Computed values

HSE06 predicts that NaMoIn₂F₆ [P4/mmm] has a total magnetic moment per atom of 0.3 μB/atom.

PBEsol gives Zn at the Ag position (site 1 of 3) in SrMg₂Ag₉ [C2/m] (1-in-27 replacement) a N(E) within ~0.4 eV of EF of 0.342 states/eV per atom.

HSE06+D3 predicts that InGa₂Te₂Se [Cm] has a theoretical min. direct gap of 1.776 eV.

HSE06 predicts that a neutral V interstitial in VSiC2 [P3m1] (48-atom cell) has a N(E) within ~0.4 eV of EF of 0.258 states/eV per atom.

SevenNet-l3i5 (machine-learned potential) predicts that Ca₄Ag₄Bi₃Sb [Pm] has a formation enthalpy of -0.6 eV atom⁻¹.

HSE03 gives Y₆Sb₅Se(010) surface [C2/m] (film thickness 19.2 Å) (remark: doubtful: it includes the strain energy of another functional's geometry) an E_surf of 1.1 J m-2.

LDA predicts that W₂AlGe₃ [Amm2] (remark: doubtful: it includes the strain energy of another functional's geometry) has a ΔE_mix vs. I4/mmm WGe₂ and I4/mmm WAl₂ of -73.56 meV atom⁻¹.

HSE06 gives Ca₂NH (calcium nitride hydride) [Fd-3m] a theoretical VBM–CBM gap of 2.5 eV.

PBEsol predicts that VCoSi(11-20) surface [R-3m] (film thickness 7.5 Å) has a total magnetic moment per atom of 0.3 μB/atom.

HSE06 gives a neutral C vacancy defect (next to 3 Ti and 3 Zr) in Zr₂WTi₂C₅ [R3m] (pure-element reservoirs, 40-atom supercell) (remark: doubtful: it includes the strain energy of another functional's geometry) a formation energy of 1.3 eV.

r2SCAN+D3(BJ) gives Zr₄Ru₇Si₆ [Im-3m] a N(E) within ~0.4 eV of EF of 0.590 states/eV per atom.

r2SCAN predicts that Sn₂HgBi₂(100) surface [P4/mbm] (film thickness 12.9 Å) has a N(E) within ~0.2 eV of EF of 0.261 states/eV per atom.

v2-sregTM predicts that La₂HfZrPt₂(001) surface [Ibam] (film thickness 9.3 Å) has a N(E) within ~0.2 eV of EF of 1.119 states/eV per atom.

PBEsol predicts that a neutral Pt vacancy defect (next to 5 Pd and 7 Pt) in Pt₄Pd₃ [Immm] (supercell of 35 atoms, under palladium-rich conditions) has a formation energy of 1.2 eV.

HSE06 predicts that Pd₅AuAl₆ [P2/m] (remark: doubtful: it includes the strain energy of another functional's geometry) has a formation enthalpy of -0.9 eV atom⁻¹.

r2SCAN predicts that Mg at the Ag position (next to 9 Ag and 3 Ru) in RuCoAg₂ [P-3m1] (6.25% Mg doping) has a cell parameter a of 2.737 Å, a unit cell dimension c of 18.40 Å, a ⟨d⟩ from the doped site to its 12 NNs of 2.815 Å and a volume change per atom of 0.104 %.

r2SCAN predicts that Zr₂AlC [Cmcm] has a N(E) within ~0.4 eV of EF of 0.351 states/eV per atom.

mBEEF predicts that Ti3RhIr8 [P2/m] has a theoretical VBM–CBM gap of 0.0 eV.

r2SCAN+SOC predicts that Sc substituting for Pt in Pt2CuAl [P4/mmm] (1 in 16) (remark: doubtful: it includes the strain energy of another functional's geometry) has an energy of substitution of 0.4 eV.

HSE06 predicts that YNiZn3 [P21/m] has a N(E) within ~0.2 eV of EF of 0.503 states/eV per atom.

r2SCAN gives Ra₂TeF₂(100) surface [I4/mmm] (film thickness 4.4 Å) a theoretical VBM–CBM gap of 2.2 eV.

r2SCAN+SOC gives a neutral As vacancy defect in Ta₄InC₂As [P-6m2] (32 atoms per supercell) a N(E) within ~0.4 eV of EF of 0.381 states/eV per atom.

r2SCAN+rVV10 predicts that the (010) surface of Ni2GaS3 [Cc] (16.2 Å film) has a N(E) within ~0.2 eV of EF of 0.711 states/eV per atom.

optB88-vdW gives neutral Sr on the Nb site in Sr₃Nb₄O₁₂ [Im-3] (pure-element reservoirs, 38-atom supercell) (remark: doubtful: it includes the strain energy of another functional's geometry) a formation energy of 1.5 eV.